First-principles data

Q: What does rev-vdW-DF2 give for the reaction MoOCl4* → MoCl4* + O* on Mo(321) precovered with 10.8 H per nm² (1.11 nm² cell) (remark: this method missed its lab check on clean surfaces' barriers; the barrier may be too high, as the path starts above the reactants' lowest state; the layer rearranges into a higher form than its reference, and a lower one may exist; further bonds break past the saddle)?
A: The energy of the transition state relative to the gas-phase reactant is -4.83 eV.

Task: estimate the RPBE//rev-vdW-DF2 result for scission of surface-bound SiH₃CH₃ into surface-bound CH₃ and SiH₃ on Ru(0001) (remark: it probably has a faster way to split; only an estimate, as no saddle converged; a reactant or product has no intact minimum).
Answer: energy of the transition state relative to the gas-phase reactant -0.98 eV

Task: estimate the RPBE//rev-vdW-DF2 result for the reaction Rh(cod)(Cp)* → Rh(Cp)* + cod* on Rh(111) (cod: 1,5-cyclooctadiene) (remark: DFT didn't follow the whole path).
Answer: energy of the transition state relative to the gas-phase reactant 2.24 eV